DFT results

At the r2SCAN+rVV10 level, Ru6TaMo5Ni4 in Fmm2 (remark: doubtful: it includes the strain energy of another functional's geometry) shows an E_form of 0.06 eV per atom.
At the vdW-DF-C09 level, a Te_P center (site 2 of 3) in In7P3As3Sb in Imm2 (1-in-6 replacement) (remark: doubtful: it includes the strain energy of another functional's geometry) shows a substitution energy E_sub of 0.48 eV.
According to PBEsol, a V_As^{0} center (site 5 of 5) in Ga4Al2PAs5 in Pm (24-atom supercell) (remark: doubtful: the moment doesn't fit the electron count, so bands are partly filled on this k-mesh) has a net spin magnetisation per cell of 0.817 Bohr magnetons and a largest atomic spin magnetic moment of 0.063 Bohr magnetons.
At the MVS level, the (10-11) facet of Nb2V3Mo2 in R-3m (11.2 Å thick) shows a N(E) within ~0.2 eV of E_F of 1.013 states/eV per atom.
At the r2SCAN level, Ge2SnTe4 in P-1 shows a N(E) within ~0.4 eV of E_F of 0.380 states/eV per atom.
According to PBEsol, a Pd_Y^{0} center in YPd4Al3 in R-3m (32-atom supercell) has a N(E) within ~0.4 eV of E_F of 0.385 states/eV per atom.
According to OFR2, Ni9Hf4Ti5 in P31m (remark: doubtful: it includes the strain energy of another functional's geometry) has an E_form of -0.40 eV per atom.
According to r2SCAN+D3(BJ)-ATM, an Al_Mg center in MgTiGa2 in P4/mmm (1-in-8 replacement) has a N(E) within ~0.4 eV of E_F of 0.406 states/eV per atom.
At the PBEsol level, an In_Nb^{0} center in NbFe2In in Fm-3m (32-atom supercell) shows a N(E) within ~0.4 eV of E_F of 0.877 states/eV per atom.
According to PET-OMat-S (machine-learned potential), Cu2ZnCdGa2S6 in P1 has a bulk modulus K of 68 GPa.
According to r2SCAN, a neutral S vacancy (site 1 of 2) in In2S3 in Fddd (40-atom cell) has an avg. 1NN radial relaxation around the defect (+ outward, − inward) of 0.247 Å and a maximum host-atom displacement of 0.354 Å.
At the HISS level, the (1 0 0) facet of SrAg3Ga in I4mm (7.0 Å thick) (remark: doubtful: it includes the strain energy of another functional's geometry) shows a specific surface energy of 0.76 J m-2.
According to PBEsol, a W_Mn center (site 1 of 2) in Mn2FeNi in I-4m2 (1-in-16 replacement) (remark: doubtful: it relaxed to a cell whose proportions differ from the given one's by over 8%) has a N(E) within ~0.4 eV of E_F of 1.058 states/eV per atom, a spin polarization P close to the Fermi level of 2.70 %, a net spin magnetisation per cell of 13.53 Bohr magnetons and a largest atomic spin magnetic moment of 2.159 Bohr magnetons.
According to HSE06, the (10-10) facet of ScCoGe in P-62m (5.5 Å thick) (remark: doubtful: it includes the strain energy of another functional's geometry) has a specific surface energy of 1.37 J m-2.
According to PBEsol, the (1 0 0) facet of Zr3TiN4 in I4/mmm (9.0 Å thick) has a work function Φ of 2.33 eV.
At the PBEsol+DMFT level, Rh3Pb in Fmmm shows a calculated energy band gap of 0.00 eV.